Computed values

compound; space group; functional; remark; result
titanium(III) borate (TiBO3); C2/c; r2SCAN+U; -; volume magnetization μ0M 0.25 T
RbKPb2F6; Amm2; r²SCAN; -; conduction-band effective mass 0.67 m_e
Al4Si; I4/m; r²SCAN; metallic, and in good metals electrons carry most of the heat; "electronic thermal conductivity from the Wiedemann–Franz law at 300 K 140 W/m·K; bulk-to-shear modulus ratio 3.37; longitudinal acoustic velocity 6.60 km/s; shear wave velocity 3.04 km/s; mean sound velocity vm 3.43 km/s; θD 410 K; lower limit of lattice thermal conductivity 1.1 W/m·K"
Cs2BeP2Se6; C2/c; r2SCAN+rVV10; -; ΔEf -0.79 eV/atom